| Formula | Space group | Method | Remark | Frohlich coupling (hole) | Frohlich coupling (electron) |
|---|---|---|---|---|---|
| 2H-WSe2 | No. 194 | r²SCAN | - | 0.017 | 0.013 |
| wollastonite (CaSiO3) | No. 2 | r²SCAN | - | 10 | 2.3 |
| Ge4Te3Se | R3m | r²SCAN | - | 0.13 | 0.27 |
| chalcopyrite ZnGeAs2 | I-42d | r²SCAN | - | 0.073 | 0.032 |
| Sr6YAlB6O18 | No. 148 | r²SCAN | - | 15 | 2.8 |
| GaCd2AgSe2S2 | No. 8 | r²SCAN | - | 0.94 | 0.46 |
| MgZn2S3 | Cmc21 | r²SCAN | - | 1.5 | 0.68 |
| SnMg2GeP4 | No. 82 | r²SCAN | - | 0.34 | 0.33 |
| HgP2 | No. 33 | r²SCAN | - | 0.53 | 0.29 |
| SnAgLa3Se7 | No. 173 | r²SCAN | - | 1.3 | 1.4 |
| MgHgSeS | R3m | r²SCAN | - | 1.4 | 0.58 |
| Y2CaO4 | No. 227 | r²SCAN | - | 4.3 | 2.5 |
| Mg2SiSe4 | No. 62 | r²SCAN | - | 1.5 | 1.1 |
| RbBC4N4 | No. 88 | r²SCAN | The slope is steeper than 3 meV/K, far beyond any that we have tested, so it's doubtful | 15 | 17 |
| Mg2CdTe3 | Cc | r²SCAN | - | 1.1 | 0.52 |
| rutile MgF2 | P42/mnm | r²SCAN | - | 7.9 | 3.2 |